First-principles data

We ran rev-vdW-DF2 on selenium vacancy in free-standing single-layer GaSe (remark: not checked against measurements) and found that its E_form of the neutral state, Se-rich limit (μ_Se = bulk Se) is 2.48 eV, its neutral-state formation energy at the Ga-rich chemical potential limit is 1.42 eV and its neutral-state formation energy at the Se-rich chemical potential limit is 2.48 eV.
When Mo on W's site in free-standing monolayer 2H-WSe2 is calculated with r²SCAN+rVV10 (remark: not checked against measurements), the E_form (neutral) relative to body-centered cubic Mo and W is -0.44 eV.
When sodium adatom on a single layer of InSe in vacuum, with no substrate is calculated with r²SCAN+rVV10 (remark: depends on the cell's size; not checked against measurements), the uncharged-defect formation energy (μ_Na from bulk bcc Na) is -0.39 eV.
We ran HSE06 on Se on Zr's site in free-standing monolayer 1T-ZrSe2 (remark: depends on the cell's size; not checked against measurements) and found that its formation energy when neutral (from solid Se and hcp Zr) is 5.64 eV, its neutral-state formation energy at the Zr-rich chemical potential limit is 7.99 eV and its neutral-state formation energy at the Se-rich chemical potential limit is 0.93 eV.